Simulation summary

With r2SCAN ΔSCF on r2SCAN+rVV10 geometries, we obtain for a surface Cu atom (bonded to 9 Cu, and to F of the adsorbate; level with the adsorbate-free surface's top heavy atom; one of 5 alike) beside reacted GeF4 (split into F3Ge (on Cu) and F (on Cu)) on bare Cu(111) surface (adsorbed at an areal density of 1.14/nm²) (remark: its lab check passed, but had no case like this; other products may be lower) a core-level Cu 2p3/2 binding energy (from the Fermi level, calibrated to one measured line) of 932.35 eV, a core-level Cu 2p3/2 binding-energy shift (relative to the substrate's own line) of -0.45 eV, an initial-state part of the Cu 2p3/2 shift (relative to the substrate's own line) of -0.52 eV and a final-state (screening) part of the Cu 2p3/2 shift (relative to the substrate's own line) of 0.07 eV.